Computed values

HSE06 predicts that the Al–O complex (Al_{Zn}–O_{i}) in InGaZnO4 (P2/m) (with its cations ordered, in its lowest form at each charge) (remark: not checked against measurements) has a (+/-) CTL above the VBM of 2.01 eV, a dε(+1/-1)/dP, referenced to the VBM of -14 meV/GPa and a d(E_C − E_T)/dp, +1/-1 level of 37 meV/GPa.
optB88-vdW//r2SCAN+rVV10 gives the reaction Ru(tmm)(CO)3 → Ru(tmm)(CO)2* + CO* (Ru(tmm)(CO)3 = tricarbonyl(trimethylenemethane)ruthenium) at a full inhibitor layer of hexanethiol (bound by HexSH → C6H13S* + ½ H2; 5.7 per nm²) on clean Ru(0001) (1.57 nm² cell) (remark: not checked against measurements; a spectator ligand has slipped on or left its metal; the inhibitors move aside, over an unknown barrier) a reaction energy from the separated reactants to the adsorbed products of 1.64 eV.
r2SCAN on HSE06 geometries predicts that a Co atom occupying a Ga lattice site (CoGa) in β-Ga2O3 (C2/m) (charge -1, spin 3/2, on the Ga site with 6 O at a mean 2.00 Å, about Cs symmetry, nucleus: Ga with 6 O at 1.89 to 2.12 Å, 3.02 Å from the atom with the most spin, mean of 2 alike) (remark: the isotropic part lacks core polarization; in a test radical the isotropic part was over 25% off the all-electron value) has a gallium-69 contact hyperfine constant of -8.17 MHz and a ⁶⁹Ga anisotropic hyperfine parameter b (A∥ = a + 2b) of 0.56 MHz.
rev-vdW-DF2//r2SCAN+rVV10 predicts that atomic O adsorbed on fluorinated monoclinic ZrO2(-111), with 18.0 F per nm² (coverage 0.75 per nm²) (remark: not checked against measurements; the surface is metastable, as it has a lower form; a bond of the surface opens) has an electronic adsorption energy ΔE_ads, exothermic negative of -2.10 eV and an adsorption energy per half O2 molecule consumed, free O2 as reference of 0.98 eV.
LAK on r2SCAN geometries gives a Zn atom (neighbours O at 1.94, 1.98 and 2.05 Å; nearest metal Ga at 2.55 Å; 1.72 Å from the defect) at an O vacancy (charge +1; the missing O was bonded to 1 Ga and 2 Zn; nearest metals Ga at 1.6 Å, Zn at 1.7 Å, Zn at 2.6 Å, Ga at 3.0 Å and Zn at 3.7 Å) in amorphous indium gallium zinc oxide with an atomic ratio of In:Ga:Zn = 1:3:6 (remark: a learned potential made the glass; this form is never the stable one in HSE06) an atomic s spin population ρ_s in the PAW sphere of 0.072 electrons, a p-projected spin density integrated over the atomic PAW sphere of 0.075 electrons and a d component of the site-projected spin magnetisation (PAW sphere) of 0.006 electrons.
harmonic transition-state theory on r2SCAN+rVV10//rev-vdW-DF2 gives the dissociation of Mo(HF)(NH)F* into Mo(NH)F* and HF* on Mo/N-terminated β-Mo2N(001) (remark: the same calculation in rev-vdW-DF2 missed its lab check on barriers) a log10(k_f/s⁻¹) at 200 °C of 9.6, a log10(k_f/s⁻¹) at 300 °C of 10.3, a log10(k_f/s⁻¹) at 400 °C of 10.7 and a log10 of the reverse rate constant in s⁻¹ at 300 °C, per site at unit coverages of 9.6.
rev-vdW-DF2 predicts that the band of the bend of CH bonded to two C and Hf (mixed with the C-C stretch of CH bonded to two C and Hf; the 3rd highest in wavenumber of 6 such; 2 modes per cell) at the reacting site after the step O-H* + O-Hf(C5H5)(NMe2)2* → (O)2Hf(C5H5)(NMe2)* + HNMe2 (earlier: HfCp(NMe2)3 binds at O-H and loses NMe2 as HNMe2) on amorphous SiO2 with 4.1 OH/nm² (1.5 nm² cell) (remark: such values missed their lab check in r2SCAN+rVV10; one small patch, and a learned potential made the glass; the product may have lower forms) has an intensity-weighted mean harmonic frequency of 1058 cm^-1.
r2SCAN+rVV10 predicts that the Al(111)/w-AlN(0001)/Al(111) capacitor in short circuit (8 cation planes thick, fcc Al strained to fit the film, abrupt single-domain model, polarized from bottom to top, with one N moved from the film's outermost layer into the electrode at the bottom interface, one per 58 Å², neutral cell, planes counted from the interface that the polarization points away from) (remark: not checked against measurements; an electrode reconstructed) has a DOS(E_F) of cation plane 7 of 0.0041 per eV per cation and a DOS(E_F) of cation plane 8 of 0.028 per eV per cation.
r2SCAN+rVV10 on rescaled PBEsol geometries gives the (533) facet of Mo (Im-3m) (unreconstructed, vicinal to (211)) (remark: not checked against measurements) a work function φ of 4.13 eV. As measured, Mo (bcc, Im-3m) has a work function of 4.6 eV.
ωB97X-D3(BJ) predicts that the formation of RhH(Me-amd)(SiH3)(CO) from Rh(Me-amd)(CO) and SiH4 by gas-phase oxidative addition (Me-amd: N,N'-dimethylacetamidinate) (remark: the bond is only partly broken in the product) has an interatomic distance of the former Si–H bond in the product of 1.93 Å, a Si–H Mayer bond order in the product (broken bond) of 0.29, a r_Rh–Si (new bond, product geometry) of 2.29 Å, a Mayer bond order of the new Rh-Si bond in the product of 0.92, a r_Rh–H (new bond, product geometry) of 1.58 Å and a Mayer bond order of the new Rh-H bond in the product of 0.68.
DD-RSH-CAM predicts that interstitial Na in B-Nb2O5 (C2/c) (remark: a lower state may be missing; this method missed its lab check on levels) has an emission linewidth at 300 K for hole capture by the 0 charge state of 0.67 eV.
r2SCAN+rVV10 gives a regular Sn-Al bond with added H near the interface of amorphous Al2O3 on SnO(001) (0.7 Å into the SnO from interface 1) (remark: one site in one model; the passivant doesn't stay bonded at the defect; the defect moves or rebonds away from this site; not checked against measurements) a ΔE(passivation) with H2 molecules as the source or sink of atoms, for ε_F at midgap in SnO (negative values exothermic) of 0.27 eV.
rev-vdW-DF2//r2SCAN+rVV10 gives the etch step (*Si)2SiF2 + F(g) → (*Si)SiF3 + *Si• (F• breaking the Si-Si back bond; once the site has reacted with 1 F2) on Si(100)(2×1)-F, one F atop each dimer atom (1.18 nm² cell) (remark: not checked against measurements; its electronic state is in doubt) a reaction energy relative to the separated reactants of -4.18 eV.
scalar-relativistic MP2 gives the isolated neutral Cr–Fe diatomic system (lowest electronic state found, classical scattering by the repulsive part of the potential, by centre-of-mass energy) (remark: not checked against measurements; less sure, as one determinant describes the pair poorly; far from CCSD(T), as second order isn't enough) an elastic momentum-transfer cross section Q_m at 100 eV of 2.80 Å², an elastic momentum-transfer cross section Q_m at 300 eV of 1.79 Å², an elastic momentum-transfer cross section Q_m at 1000 eV of 0.998 Å² and an elastic momentum-transfer cross section Q_m at 3000 eV of 0.521 Å².
PBEsol predicts that w-Al0.67Sc0.33N:Ga with Ga at 16.7% of cation sites ((0001) film at -3% biaxial strain, one quasi-random Al24Sc16Ga8N48 cell) (remark: the same calculation in r2SCAN+rVV10 missed its lab check) has an ε_∞ perpendicular to c of 5.58 and an ε_∞ parallel to c of 5.81.
LDA gives polar orthorhombic (Pca21) ZrO2 with Ca on 3.12% of the cation sites and compensating vacancies on 1.56% of the O sites ((001) film at +3% biaxial strain, one quasi-random Zr31CaO63 cell, single domain, axis 1 the long one and 3 along the polarization as counted from fluorite) (remark: not checked against measurements) a piezoelectric modulus e33 of -2.43 C/m2, a piezoelectric modulus e31 of -2.73 C/m2, a piezoelectric modulus e32 of -2.16 C/m2, a piezoelectric modulus e15 of -0.56 C/m2 and a piezoelectric modulus e24 of 0.49 C/m2.
ωB97M-V//ωB97X-D3(BJ) gives gaseous Ni(NH2)2 (name: diamidonickel) (remark: not checked against measurements; spin-contaminated) an IE_v of 8.38 eV.
harmonic transition-state theory on r2SCAN+rVV10//rev-vdW-DF2 predicts that the reaction HI* → H* + I* on Sc/Si-terminated ScSi(010) (axes c < a < b) (remark: the same calculation in rev-vdW-DF2 missed its lab check on barriers; the program warned about an electronic state; the saddle is mainly another motion than the bond's breaking) has a log10 of the reverse rate constant in s⁻¹ at 300 °C, per site at unit coverages of -10.8.
harmonic transition-state theory on r2SCAN+rVV10//rev-vdW-DF2 predicts that the reaction Si(CH3)3(N(C(CH3)(NCH3))(CH3))* → Me-amd* + Si(CH3)3* on Cu(111) (Me-amd: N,N'-dimethylacetamidinate) (remark: the same calculation in rev-vdW-DF2 missed its lab check on barriers) has a log10(k_f/s⁻¹) at 200 °C of -1.2, a log10(k_f/s⁻¹) at 300 °C of 1.1, a log10(k_f/s⁻¹) at 400 °C of 2.6, a log10 of the reverse rate constant in s⁻¹ at 300 °C, per site at unit coverages of -2.1 and a log10 of the reaction probability per incident gas molecule at 300 °C of -7.5.
r2SCAN+rVV10//rev-vdW-DF2 predicts that the reaction SiH2I2* → SiH2I* + I* on Ru/Si-terminated CsCl-type RuSi(110) (remark: the same calculation in rev-vdW-DF2 missed its lab check; it probably has a faster way to split; only an estimate, as no saddle converged) has a forward activation barrier from the adsorbed reactant of 0.17 eV and an E_TS relative to the gas-phase reactant of -1.92 eV.
PBEsol ΔSCF on r2SCAN+rVV10 geometries gives a C atom (in C3H9Si; bonded to 3 H and Si) of reacted SiHMe3 (split into C3H9Si (on W) and H (on W)) on clean W(110) (coverage 0.88 per nm²) (remark: not checked against measurements; other products may be lower) a core-level C 1s binding-energy shift (relative to C bonded to 3 H and Si in gaseous SiHMe3, after adding the adsorbate-free surface's work function) of -1.25 eV.
harmonic transition-state theory on optB88-vdW//rev-vdW-DF2 predicts that the reaction SiBr2Cl* → SiBr2* + Cl* on Si-terminated ZrSi2(021) (axes c < a < b) (remark: the same calculation in rev-vdW-DF2 missed its lab check on barriers; the saddle has no imaginary mode on a rigid slab; the surface itself rearranges) has a log10(k_f/s⁻¹) at 200 °C of 6.5, a log10(k_f/s⁻¹) at 300 °C of 7.6, a log10(k_f/s⁻¹) at 400 °C of 8.3 and a log10 of the reverse rate constant in s⁻¹ at 300 °C, per site at unit coverages of 2.1.
r2SCAN+rVV10 predicts that RuO4 adsorbed on a full inhibitor layer of acetic acid (bound by AcOH + NH2* → C2H3O2* + NH3; 4.3 per nm²), less one molecule per cell, on amorphous Si3N4, surface groups: 4.3 NH2/nm² + 4.3 NH/nm² (1.16 nm² cell) (remark: one patch of a glass that a learned potential made; the slab has a lower form) has a d(O_ads–H_surf), shortest of 2.01 Å, a vertical position of the precursor's Ru atom relative to the topmost non-hydrogen atom of the unperturbed layer, positive above of -0.1 Å and a Bader charge of the adsorbate of -0.13 e.
HSE06 gives AlN (wurtzite), Be content 4.17% and Zr content 4.17% of cation sites (stress-free, one quasi-random Al44Be2Zr2N48 cell, single domain) (remark: not checked against measurements) a piezoelectric modulus e33 of 1.69 C/m2, a piezoelectric modulus e31 of -0.60 C/m2, a piezoelectric modulus e15 of -0.30 C/m2 and an effective thin-film piezoelectric coefficient e31,f of -1.16 C/m2.
a collision-limit estimate on r2SCAN-D4//PBE0-D3(BJ) predicts that the gas-phase reaction Hf(OMe)4(NH2Me) → Hf(OMe)4 + MeNH2 (remark: not checked against measurements) has a log10 of the upper limit to the high-pressure-limit rate constant (s⁻¹) at 200 °C of 9.7, a log10 of the upper limit to the high-pressure-limit rate constant (s⁻¹) at 300 °C of 11.0 and a log10 of the upper limit to the high-pressure-limit rate constant (s⁻¹) at 400 °C of 11.9.
r2SCAN ΔSCF on r2SCAN+rVV10 geometries gives an O atom (in C6H18HfN3O3; bonded to C, O and Hf) of the adsorbed product of the step O-Hf(NMe2)3* + O3 → O-Hf(NMe2)2(NMeCH2-OOOH)* (earlier: Hf(NMe2)4 binds at O-H and loses NMe2 as HNMe2) on (-111)-oriented monoclinic HfO2 after surface hydroxylation (2.3 × 10¹⁴ terminal and 2.3 × 10¹⁴ bridging OH groups/cm²) (coverage 0.76 per nm²) (remark: not checked against measurements; the product may have lower forms; less sure, as electrons probably drifted into a level that the hole pulls down) an O 1s core-level shift with respect to O bound to another O in gaseous O3 of -3.47 eV and a final-state contribution ΔE_final to the O 1s BE shift from O bonded to a neighboring O in gaseous O3 of -2.73 eV.
ωB97M-V//r2SCAN+rVV10 gives the ligand transfer F* + AlCl(CH3)2 → Cl* + AlF(CH3)2, which hands Cl to a top Al atom (originally bonded to 3 O and 3 F; already with 1 Cl in place of as many F) on fluorine-passivated α-Al2O3(0001) with 15.3 fluorine atoms per nm² (1.37 nm² cell) (remark: r2SCAN+rVV10 missed its lab check on barriers; a lower path may exist; a surface atom is also pulled from its site; the product has a lower form) an overall barrier including desorption (largest rise from any state to a later one) of 2.50 eV.
HISS predicts that V_O near the a-Al2O3/a-InGaZn4O7 interface (6.7 Å into the amorphous InGaZn4O7 from interface 2, at a site bonded to 1 Ga + 1 In + 1 Zn) (remark: one site in one model; not converged with the cell's size; a lower structure may be missing; the same calculation in HSE06 missed its lab check) has an effective correlation energy U_eff at charge state +1 of -0.53 eV.
r²SCAN gives a Ga atom (bonded to 5 O; 3.26 Å from the defect) at an O vacancy (charge 0; the missing O was bonded to 2 In and 1 Ga; nearest metals In at 1.8 Å, In at 2.3 Å, Ga at 3.0 Å, Ga at 3.1 Å and Ga at 3.3 Å) in amorphous ternary oxide containing indium and gallium in a mole ratio of 1 to 1 (remark: such values missed their lab check; a learned potential made the glass) a ⁷¹Ga quadrupolar coupling constant C_Q of 19.1 MHz and a η (EFG) of 0.55.
binary-encounter-Bethe (BEB) theory on Hartree-Fock orbitals with an ωB97M-V threshold gives gaseous IrO3 (name: iridium trioxide) (remark: not checked against measurements; its ionization threshold is unsure; Hartree-Fock's electronic state may differ from DFT's) a total electron ionization cross section at 100 eV of 7.80 Å², a total electron ionization cross section at 200 eV of 6.88 Å², a total electron ionization cross section at 500 eV of 4.40 Å² and a total electron ionization cross section at 1000 eV of 2.77 Å².
PBEsol gives the rutile phase of TiO2 ((100) film strained 50% of the way to the lattice of RuO2, space group Pnn2, the ideal rutile cell's axes) (remark: not checked against measurements) a lattice parameter a of 4.582 Å, a b-axis lattice constant of 4.530 Å, a cell parameter along the c axis of 3.016 Å and a volume per formula unit of 31.30 Å3.
r2SCAN-D4/SMD//B3LYP-D4 with 12 explicit outer waters predicts that [Ni(H2O)6]²⁺(aq) + C3H4N2(aq) ⇌ [Ni(C3H4N2)(H2O)5]²⁺(aq) + H2O (ligand, in any protonation state: pyrazole) (remark: the same calculation in ωB97M-V/SMD missed its lab check; the method's mean absolute error on like measurements is 1.9 log units) has a log10 of the association constant at 25 °C of 5.4.